Simulation summary

r2SCAN+rVV10 predicts that GeNb3Te6 (Pnma) has a compression modulus of 38 GPa.

r2SCAN meta-GGA predicts that RbLaMo2O8 (P4/nnc) has a compression modulus of 44 GPa.

r2SCAN meta-GGA predicts that Ba2Pd4InGe (P-3m1) has a compression modulus of 59 GPa.

r2SCAN meta-GGA predicts that double perovskite Sr2CaIrO6 has a compression modulus of 125 GPa.